Computed values

Task: estimate the hybrid DFT (HSE06) result for YMn3AlGa3O12 (R-3) (remark: not the ground state).
Answer: shear modulus (Hill average) 119.0 GPa, Young's modulus (Hill average) 303.2 GPa, largest spin moment on one atom 3.517 μB, energy of mixing from YMn3Al4O12 and YMn3Ga4O12 in the Im-3 structure 2.977 meV/atom, Poisson's ratio (Hill average) 0.275 and longitudinal speed of sound in a polycrystal 8.111 km/s

Q: What does EAM (force field) give for Fe2Ni3Al3 (Amm2)?
A: The shear modulus (Hill average) is 47.03 GPa, the Young's modulus (Hill average) is 121.7 GPa, the highest zone-centre vibration of the computed cell is 349.8 cm⁻¹, the Poisson's ratio (Hill average) is 0.294, the longitudinal speed of sound in a polycrystal is 5.203 km/s and the transverse speed of sound in a polycrystal is 2.810 km/s.

Q: What does DFT (PBEsol) give for In2BP3 (I-4m2)?
A: The shear modulus (Hill average) is 40.80 GPa, the Young's modulus (Hill average) is 105.8 GPa, the elastic constant C11 is 142.6 GPa, the elastic constant C12 is 40.55 GPa and the elastic constant C13 is 66.10 GPa.

Task: estimate the PET-OMat-S (machine-learned potential) result for Zn4SeTeS2 (Cm).
Answer: shear modulus (Hill average) 27.39 GPa, Young's modulus (Hill average) 70.70 GPa, highest zone-centre vibration of the computed cell 281.8 cm⁻¹, energy of mixing from Zn4SeTe3 and Zn4SeS3 in the Cm structure 34.50 meV/atom, Poisson's ratio (Hill average) 0.290 and longitudinal speed of sound in a polycrystal 4.422 km/s

Q: What does PET-OMat-S (machine-learned potential) give for Nb3V5 (Cmmm)?
A: The shear modulus (Hill average) is 34.78 GPa, the Young's modulus (Hill average) is 97.68 GPa, the Poisson's ratio (Hill average) is 0.404, the longitudinal speed of sound in a polycrystal is 5.476 km/s, the transverse speed of sound in a polycrystal is 2.197 km/s and the elastic Debye temperature is 298.0 K.

Q: What does DFT (PBEsol) give for ordered PbS0.75Se0.25 (P2_1/m)?
A: The shear modulus (Hill average) is 32.15 GPa, the Young's modulus (Hill average) is 81.43 GPa, the Poisson's ratio (Hill average) is 0.267, the longitudinal speed of sound in a polycrystal is 3.577 km/s and the transverse speed of sound in a polycrystal is 2.018 km/s.

Q: What does DFT (r2SCAN) give for cubic SrSnO3 (Pm-3m)?
A: The shear modulus (Hill average) is 100.8 GPa, the Young's modulus (Hill average) is 251.6 GPa, the elastic constant C11 is 323.3 GPa, the elastic constant C12 is 88.02 GPa, the elastic constant C44 is 90.92 GPa and the Poisson's ratio (Hill average) is 0.248.

Task: estimate the Stillinger-Weber (force field) result for ZnCd5S2SeTe3 (Cm).
Answer: shear modulus (Hill average) 26.54 GPa, Young's modulus (Hill average) 68.11 GPa, highest zone-centre vibration of the computed cell 395.4 cm⁻¹, energy of mixing from Cd6S2SeTe3 and Zn6S2SeTe3 in the Cm structure 1.708 meV/atom, Poisson's ratio (Hill average) 0.283 and longitudinal speed of sound in a polycrystal 3.973 km/s

Task: estimate the SevenNet-0 (machine-learned potential) result for CsRbSe (P4/nmm).
Answer: shear modulus (Hill average) 5.17 GPa, Young's modulus (Hill average) 13.73 GPa, elastic constant C11 19.94 GPa, elastic constant C12 11.35 GPa, elastic constant C13 8.77 GPa and elastic constant C33 22.26 GPa

Q: What does DFT (r2SCAN) give for Sr6IrRhC6P4N2 (Pm)?
A: The shear modulus (Hill average) is 17.42 GPa, the Young's modulus (Hill average) is 44.58 GPa, the energy of mixing from Sr3IrC3P2N and Sr3RhC3P2N in the Pm structure is -6.646 meV/atom, the Poisson's ratio (Hill average) is 0.280, the longitudinal speed of sound in a polycrystal is 3.774 km/s and the transverse speed of sound in a polycrystal is 2.088 km/s.

Q: What does MACE-MPA-0 (machine-learned potential) give for Rh2Ni (Pmmn)?
A: The shear modulus (Hill average) is 106.5 GPa, the Young's modulus (Hill average) is 279.5 GPa, the Poisson's ratio (Hill average) is 0.313, the longitudinal speed of sound in a polycrystal is 5.953 km/s, the transverse speed of sound in a polycrystal is 3.108 km/s and the elastic Debye temperature is 437.1 K.

Task: estimate the DFT (PBEsol) result for Ca2PdPtO6 (P312).
Answer: shear modulus (Hill average) 45.81 GPa, Young's modulus (Hill average) 120.1 GPa, highest zone-centre vibration of the computed cell 620.3 cm⁻¹, energy of mixing from CaPdO3 and CaPtO3 in the P6322 structure -2.626 meV/atom, Poisson's ratio (Hill average) 0.310 and longitudinal speed of sound in a polycrystal 5.320 km/s

Q: What does DFT (PBEsol) give for Tl2HgSiTe4 (I-42m)?
A: The shear modulus (Hill average) is 11.31 GPa, the Young's modulus (Hill average) is 29.76 GPa, the elastic constant C11 is 36.59 GPa, the elastic constant C12 is 21.68 GPa and the elastic constant C13 is 18.02 GPa.

Task: estimate the PET-MAD-S 1.6 (machine-learned potential) result for Pd2SnP (Pnma).
Answer: shear modulus (Hill average) 36.00 GPa, Young's modulus (Hill average) 97.69 GPa, Poisson's ratio (Hill average) 0.357, longitudinal speed of sound in a polycrystal 4.385 km/s, transverse speed of sound in a polycrystal 2.068 km/s and elastic Debye temperature 265.0 K

Q: What does PET-OMat-S (machine-learned potential) give for V2Ni3PtSi6 (Fmm2)?
A: The shear modulus (Hill average) is 57.53 GPa, the Young's modulus (Hill average) is 154.2 GPa, the highest zone-centre vibration of the computed cell is 393.5 cm⁻¹, the energy of mixing from VNi2Si3 and VPt2Si3 in the P-4m2 structure is 7.430 meV/atom, the Poisson's ratio (Hill average) is 0.340 and the longitudinal speed of sound in a polycrystal is 6.159 km/s.

Q: What does MACE-MPA-0 (machine-learned potential) give for CaYPS (R3m)?
A: The shear modulus (Hill average) is 45.24 GPa, the Young's modulus (Hill average) is 110.6 GPa, the elastic constant C11 is 126.3 GPa, the elastic constant C12 is 32.97 GPa, the elastic constant C13 is 41.55 GPa and the elastic constant C33 is 112.5 GPa.

Q: What does PET-MAD-S 1.6+D3(BJ) (machine-learned potential) give for Ca6S5 (C2/m)?
A: The shear modulus (Hill average) is 37.09 GPa, the Young's modulus (Hill average) is 90.36 GPa, the Poisson's ratio (Hill average) is 0.218, the longitudinal speed of sound in a polycrystal is 6.449 km/s, the transverse speed of sound in a polycrystal is 3.872 km/s and the elastic Debye temperature is 439.3 K.

Q: What does PET-MAD-S 1.6+D3(BJ) (machine-learned potential) give for Bi2PoSe2 (R3m)?
A: The shear modulus (Hill average) is 17.45 GPa, the Young's modulus (Hill average) is 44.94 GPa, the elastic constant C11 is 69.99 GPa, the elastic constant C12 is 23.05 GPa, the elastic constant C13 is 25.11 GPa and the elastic constant C33 is 41.01 GPa.

Task: estimate the DFT (r2SCAN) result for Hg3ZnSe4 (I-42m).
Answer: shear modulus (Hill average) 16.50 GPa, Young's modulus (Hill average) 44.87 GPa, elastic constant C11 65.90 GPa, elastic constant C12 47.18 GPa, elastic constant C13 47.08 GPa and elastic constant C33 65.28 GPa

Task: estimate the r²SCAN+D3(BJ) result for HgGaTeI (P3m1).
Answer: shear modulus (Hill average) 12.39 GPa, Young's modulus (Hill average) 31.22 GPa, elastic constant C11 55.70 GPa, elastic constant C12 15.01 GPa, elastic constant C13 9.88 GPa and elastic constant C33 27.27 GPa

Task: estimate the PET-MAD-S 1.6 (machine-learned potential) result for La3IrPt2 (C2/m).
Answer: shear modulus (Hill average) 37.13 GPa, Young's modulus (Hill average) 97.13 GPa, Poisson's ratio (Hill average) 0.308, longitudinal speed of sound in a polycrystal 3.537 km/s, transverse speed of sound in a polycrystal 1.863 km/s and elastic Debye temperature 209.8 K

Q: What does EAM (force field) give for Co7Pd2Ni (P3m1)?
A: The shear modulus (Hill average) is 57.34 GPa, the Young's modulus (Hill average) is 155.1 GPa, the elastic constant C11 is 256.8 GPa, the elastic constant C12 is 154.4 GPa, the elastic constant C13 is 117.6 GPa and the elastic constant C33 is 284.5 GPa.

Task: estimate the rVV10 result for Pb3GeSe4 (Pm).
Answer: shear modulus (Hill average) 13.45 GPa, Young's modulus (Hill average) 34.62 GPa, highest zone-centre vibration of the computed cell 197.1 cm⁻¹, energy of mixing from GeSe and PbSe in the R-3m structure 15.54 meV/atom and Poisson's ratio (Hill average) 0.286

Task: estimate the SevenNet-l3i5 (machine-learned potential) result for Fe3CoNi2Ge3 (Amm2).
Answer: shear modulus (Hill average) 39.42 GPa, Young's modulus (Hill average) 106.9 GPa, highest zone-centre vibration of the computed cell 291.5 cm⁻¹, Poisson's ratio (Hill average) 0.356, longitudinal speed of sound in a polycrystal 4.610 km/s and transverse speed of sound in a polycrystal 2.180 km/s

Task: estimate the DFT (r2SCAN) result for Li2ZnHfS4 (P-42m).
Answer: shear modulus (Hill average) 16.84 GPa, Young's modulus (Hill average) 44.84 GPa, elastic constant C11 62.54 GPa, elastic constant C12 43.13 GPa, elastic constant C13 34.20 GPa and elastic constant C33 54.65 GPa

Task: estimate the DFT (PBEsol) result for ordered Cs1.5KLi0.5Bi (R-3m).
Answer: shear modulus (Hill average) 6.33 GPa, Young's modulus (Hill average) 16.02 GPa, elastic constant C11 24.67 GPa, elastic constant C12 7.89 GPa, elastic constant C13 2.36 GPa and elastic constant C33 27.82 GPa

Task: estimate the PET-OMat-S (machine-learned potential) result for ZnAlGaSeTe3 (P1).
Answer: shear modulus (Hill average) 19.63 GPa, Young's modulus (Hill average) 48.54 GPa, highest zone-centre vibration of the computed cell 324.8 cm⁻¹, energy of mixing from ZnAl2SeTe3 and ZnGa2SeTe3 in the P1 structure 0.789 meV/atom, Poisson's ratio (Hill average) 0.236 and longitudinal speed of sound in a polycrystal 3.397 km/s

Task: estimate the hybrid DFT (HSE06) result for GaAl3As2PBi (Cm).
Answer: shear modulus (Hill average) 40.52 GPa, Young's modulus (Hill average) 101.5 GPa, energy of mixing from GaAl3P3Bi and GaAl3As3Bi in the R3m structure 2.683 meV/atom, Poisson's ratio (Hill average) 0.253, longitudinal speed of sound in a polycrystal 5.147 km/s and transverse speed of sound in a polycrystal 2.961 km/s

Q: What does DFT (r2SCAN) give for SrCaSi (P4/nmm) (remark: doubtful: the differences between the cells may be largely numerical noise or rounding)?
A: The shear modulus (Hill average) is 20.80 GPa, the Young's modulus (Hill average) is 52.01 GPa and the elastic constant C44 is 17.94 GPa.

Task: estimate the PET-OMat-S (machine-learned potential) result for LaWB4 (Cmmm).
Answer: shear modulus (Hill average) 169.1 GPa, Young's modulus (Hill average) 394.1 GPa, highest zone-centre vibration of the computed cell 839.9 cm⁻¹, Poisson's ratio (Hill average) 0.165, longitudinal speed of sound in a polycrystal 6.943 km/s and transverse speed of sound in a polycrystal 4.396 km/s

Task: estimate the DFT (PBEsol) result for Cs2BaHg2S4 (C2/m).
Answer: shear modulus (Hill average) 12.29 GPa, Young's modulus (Hill average) 31.08 GPa, highest zone-centre vibration of the computed cell 277.5 cm⁻¹, Poisson's ratio (Hill average) 0.264, longitudinal speed of sound in a polycrystal 2.640 km/s and transverse speed of sound in a polycrystal 1.495 km/s

Task: estimate the rev-vdW-DF2 result for ordered Hf0.75Zr0.25Se2 (R-3m).
Answer: shear modulus (Hill average) 16.41 GPa, Young's modulus (Hill average) 42.21 GPa, elastic constant C11 113.4 GPa, elastic constant C12 23.62 GPa, elastic constant C13 9.15 GPa and elastic constant C33 35.15 GPa